Within r2SCAN, the (107) surface of Ta8B11 (space group Imm2) is found to have a surface energy γ of 3.10 J m⁻².
Ni3C (space group R-3c) was studied in r2SCAN, where its hyperbolic window width ΔE equals 0.00 eV, its chroma C* equals 6, its CIE 1976 lightness (L*) equals 75, its red–green coordinate a* equals 3, its yellowness (b*) equals 6 and its minimum ħω_p over polarizations equals 3.43 eV.
Within r2SCAN, intrinsic part, bands filled at 300 K, ordered VW0.5Mo0.5 (space group F-43m) is found to have an unconventional spin Hall conductivity (r²SCAN, spin polarisation along the spin flow) of 0 ħ/e S/cm and a spin Hall conductivity (r2SCAN) of -380 ħ/e S/cm.
Within r2SCAN+rVV10, the (01-18) surface of Sn4SbTe3 (space group R-3m) is found to have a surface energy γ of 0.39 J m⁻².